First-principles data

## monoclinic BaSrAuO<sub>3</sub> (space group C2/m, no. 12)
r²SCAN results
nearest neighbours (Au–O): 2.07 Å
nearest neighbours (Sr–O): 2.47 Å
nearest neighbours (Ba–O): 2.55 Å

## monoclinic Ba<sub>2</sub>CaOs<sub>3</sub>O<sub>12</sub> (space group C2, no. 5)
r2SCAN shifted to the HSE06 gap results
refractive index at 589 nm (along b): 2.15
refractive index at 589 nm (at 49° from c): 2.35
refractive index at 589 nm (at 18° from a): 2.64